Simulation summary

compound  space group  system  theory  magnetic moment [μB/atom]  measured
monoclinic K2Ag4Co2O5  P2_1/c  -  r²SCAN  0.00  -
hexagonal GdCo3B2  P6/mmm  [0001] axis strained uniaxially by +1.5%  GGA-PBEsol  1.15  unstrained GdCo3B2 (P6/mmm): saturation moment per atom = 1.07 μB